{"formula": "SiCl3N(C(CH3)(NCH3))(CH3) adsorbed on a nickel/silicon-terminated NiSi(111) slab", "xc": "rev-vdW-DF2", "remark": "a lower, chelated state may have been missed", "change in zero-point energy upon adsorption [eV]": 0.02, "net Bader charge of the adsorbate [e]": -1.35, "adsorbate-induced work function change, one adsorbate per 1.54 nm² [eV]": -0.44, "highest harmonic wavenumber of the adsorbate [cm^-1]": 3067}
{"formula": "reaction Mo(Cp)* → Mo* + (Cp)* on Mo(110) precovered with 10.7 O per nm²", "case": "1.12 nm² cell", "xc": "rev-vdW-DF2", "remark": "this method missed its lab check on clean surfaces' barriers; the layer has a lower arrangement that the search missed; the saddle has no imaginary mode on a rigid slab; the layer rearranges into a higher form than its reference, and a lower one may exist; DFT didn't follow the whole path; it binds differently on the clean surface", "ΔE_TS relative to the clean surface (gas-phase reference for both) [eV]": 2.79}
{"formula": "vapor-phase oxidative addition (OA) step PtCl2(CO) + SiH2Cl2 → PtH(SiHCl2)Cl2(CO)", "xc": "ωB97X-D3(BJ)", "remark": "a species has a lower, rearranged form", "change in entropy from reactants to products at 298 K and 1 bar [J/(mol K)]": -171.8, "ΔZPE of reaction [kJ mol⁻¹]": 5.5}
{"formula": "Si–O bond-breaking reaction of water with Si(OH)2F-OSi(OH)3 (a cluster mimicking SiO2) promoted by aqueous ethane-1,2-diamine", "case": "3 further explicit waters, etchant at 1 mol/L, associative path", "xc": "ωB97M-V/C-PCM//B3LYP-D4", "remark": "this method missed its lab check", "activation free energy at 25 °C (largest rise from the reactants or any earlier minimum) [kJ mol⁻¹]": 31.1, "log10 of the reaction rate per bond in 1/s from the Eyring equation at 25 °C with 1 M etchant": 7.3}
{"formula": "amorphous In-Ga-Zn oxide (In:Ga:Zn = 1:1:2)", "case": "In atom (bonded to 5 O; 3.16 Å from the defect) at interstitial H (charge -1; as H on metal; nearest metals Zn at 1.7 Å, In at 2.1 Å, Zn at 2.3 Å, Ga at 2.6 Å and In at 3.2 Å)", "xc": "LAK on r2SCAN geometries", "remark": "such values missed their lab check, which had only other elements; a learned potential made the glass; usually not the lowest form at this charge", "¹¹⁵In NQCC (C_Q) [MHz]": -164}
{"formula": "surface-bound C2 on silicon-terminated tetragonal MoSi2(112)", "xc": "optB88-vdW//rev-vdW-DF2", "remark": "the same calculation in rev-vdW-DF2 missed its lab check", "ΔE_form (ref. CH4(g) and H2(g)) [eV]": 4.00}
{"formula": "gaseous HfCp(NMe2)", "case": "name: (cyclopentadienyl)(dimethylamido)hafnium", "xc": "ωB97M-V//ωB97X-D3(BJ)", "remark": "spin-contaminated", "Hf 6s contribution to the orbital from which the electron is removed in vertical ionisation [%]": 49, "Hf 5d contribution to the orbital from which the electron is removed in vertical ionisation [%]": 44, "RMS radius of the vertically ionized orbital [Å]": 1.9}
{"formula": "F-43m GaAs with [Ge_Ga] = 1.4×10²¹ cm⁻³ (6.25% of Ga sites)", "case": "periodic array of neutral dopants, at the undoped r2SCAN lattice", "xc": "r2SCAN meta-GGA", "remark": "rough, as the carriers share unlike valleys", "mean stress-free linear lattice strain [%]": 0.370, "dopant lattice expansion coefficient β = (Δa/a)/N [Å^3]": 2.70}
{"formula": "Si(111) with a full monolayer of H in on-top sites", "case": "band of the bend of SiH bonded to three Si (2 modes per cell) at the reacting site before the step Si-H* + HfCl4 → Si-HfCl3* + HCl, 1.2 nm² cell", "xc": "rev-vdW-DF2", "harmonic freq. (intensity-weighted avg.) [cm^-1]": 603}
{"formula": "NH3 on a suspended single layer of MoS2", "case": "coverage 0.72 per nm², intact", "xc": "ωB97M-V//r2SCAN+rVV10", "remark": "not checked against measurements", "E_slab+ads − E_slab − E_ads,free [eV]": -0.18}
{"formula": "an O vacancy in amorphous In-Ga oxide (In:Ga = 3:1)", "case": "Fermi level at the conduction band minimum, against ½O2", "xc": "DD-PBE0", "remark": "a learned potential made the glass; not checked against measurements", "standard deviation across samples of the minimum formation energy plus long-range diffusion barrier, charge +2 [eV]": 0.24}
{"formula": "WAlB MAB phase", "case": "(111) top surface, current in that plane and perpendicular to [10-1], single crystal with fully diffuse surfaces", "xc": "r2SCAN + a Boltzmann size-effect model", "remark": "not checked against measurements; its bulk resistivity comes from a calculation that missed its lab check", "thin-film resistivity at 295 K and 5 nm thickness [micro-ohm cm]": 120, "thin-film resistivity at 295 K and 10 nm thickness [micro-ohm cm]": 89.1, "thin-film resistivity at 295 K and 20 nm thickness [micro-ohm cm]": 72.3}
{"formula": "gas-phase ion-pair formation e⁻ + MoCl2(NCMe)2 → MoCl(NCMe)2⁺ + Cl⁻ + e⁻", "case": "NCMe: acetonitrile", "xc": "ωB97M-V//ωB97X-D3(BJ)", "remark": "not checked against measurements", "thermodynamic threshold energy at 0 K [eV]": 6.07}
{"formula": "an O vacancy with 2 N in place of 2 O beside it near the interface of amorphous HfO2 on amorphous In3GaZn2O8", "case": "0.1 Å into the amorphous HfO2 from interface 1", "xc": "r2SCAN meta-GGA", "remark": "one site in one model; a lower structure may be missing; the defect moves or rebonds away from this site; not checked against measurements", "reaction energy of passivation referenced to N2 and O2 molecules (exothermic < 0), Fermi level at amorphous In3GaZn2O8 mid-gap [eV]": 7.46}
{"formula": "4H-SiC", "case": "Vac_C, 4H polytype, charge +1, spin 1/2, on the quasi-cubic site of C, about Cs symmetry, nucleus: Si with 3 C at 1.86 to 1.90 Å, 3.24 Å from the atom with the most spin, mean of 2 alike", "xc": "HSE06 hybrid DFT", "remark": "the isotropic part lacks core polarization", "²⁹Si Fermi contact term [MHz]": -119, "anisotropic HF interaction constant b for ²⁹Si (defined by A∥ = a + 2b) [MHz]": -15.8}
{"formula": "a Si dangling bond (backed by three O) near the interface of nitrided SiO2 on Si(001)", "case": "5.9 Å into the amorphous SiO2 from interface 1", "xc": "HSE06 hybrid DFT", "remark": "one site in one model", "net spin moment, q = +1 [μB]": 0.00, "Si–O bond length, the shortest bond of the Si atom, in charge state +1 [Å]": 1.555, "atomic charge of Si in the intrinsic atomic orbital basis, charge state +1 [e]": 1.91}